formula  case  functional  remark  lower principal strain of the bottom electrode to fit the film (positive if tensile) [%]  higher principal strain of the bottom electrode to fit the film (positive if tensile) [%]  lower principal strain of the top electrode to fit the film (positive if tensile) [%]  higher principal strain of the top electrode to fit the film (positive if tensile) [%]
shorted capacitor of polar (Pca21) Hf0.5Zr0.5O2 (001) on Ti-ended TiN(111) and under Pd(111)  8 cation planes thick, ordered alloy, rock-salt TiN and fcc Pd strained to fit the film, abrupt single-domain model, polarization counted from cubic fluorite  r2SCAN+rVV10  not checked against measurements  1.2  1.4  -4.9  5.4